intermediate species in Zn–Te bond rupture via HBr attack on Zn(OH)(H2O)2-TeH (a molecular model of ZnTe) in aqueous medium, 3 further explicit waters, etchant at 1 mol/L, its parts already together, a path on which the metal first binds the new group; at this point: with the bond whole and a new group other than water on the metal / ωB97M-V/SMD//B3LYP-D4 / Zn-Te Wiberg bond order (bond to the leaving group) 0.40 / intrinsic atomic orbital charge on the central Zn 1.37 e / intrinsic atomic orbital charge on the leaving Te -0.64 e / Zn-Br Wiberg bond order (new bond) 0.24
gaseous ScCp2H, name: bis(cyclopentadienyl)hydridoscandium / binary-encounter-Bethe (BEB) theory on G0W0 levels//ωB97X-D3(BJ) (remark: not checked against measurements) / electron-impact ionization rate coefficient (Maxwellian electrons, kT = 2 eV) 1.4e-15 m³/s / electron-impact ionization rate coefficient (Maxwellian electrons, kT = 3 eV) 8.9e-15 m³/s / electron-impact ionization rate coefficient (Maxwellian electrons, kT = 5 eV) 4.8e-14 m³/s / electron-impact ionization rate coefficient (Maxwellian electrons, kT = 10 eV) 2.2e-13 m³/s